Computed values

At the r²SCAN + SOC level, negative charge carriers (e⁻) in rock-salt PbSe (remark: The undoped crystal's own electrons and holes change the coefficient by 10 μV/K or more up to 10¹⁸ per cm³ at 300 K, up to 10¹⁹ at 600 K and up to 10¹⁹ at 900 K, and the second set's often at heavier doping and lower temperature too. Those values hang on the gap, and on giving electrons and holes the same relaxation time. r2SCAN usually makes a gap too narrow. HSE06 gives these bands a gap of 0.14 eV) shows a thermoelectric power at 600 K and a carrier density of 1e+18 cm⁻³ of -41 uV/K, a thermoelectric power at 600 K and a carrier density of 1e+19 cm⁻³ of -162 uV/K and a thermoelectric power at 600 K and a carrier density of 1e+20 cm⁻³ of -102 uV/K.
According to r2SCAN, Ca2MoO5 in C2 (at 300 K) has a lattice thermal conductivity κL in the a direction of 5.9 W/(m K), a LTC along the b-axis of 4.0 W/(m K) and a c-axis phonon thermal conductivity kph of 6.2 W/(m K).